First-principles data

Ir5Ge2Si3 (space group P4/mmm) | DFT (PBEsol) | volumetric mass density: 14.46 g/cm^3 | mean distance to the closest neighbouring atom: 2.572 Å | unit cell dimension a: 2.853 Å | lattice parameter c: 16.80 Å | mean first-shell distance at the Ir site: 2.745 Å